DFT results

a-SiO2 surface at a coverage of 4.1 OH/nm², band of the Si-O stretch of O bonded to Hf and Si (one mode per cell) at the reacting site before the step O-H* + O-Hf(OH)3* → (O)2Hf(OH)2* + H2O (earlier: HfCl4 binds at O-H and loses Cl as HCl, then H2O replaces the grafted group's Cl with OH, releasing HCl (three times)), cell area 1.5 nm² / PBEsol (remark: not checked against measurements; one small patch, and a learned potential made the glass; rough, from few k-points) / infrared intensity (per cell, summed over both in-plane directions) 490 km/mol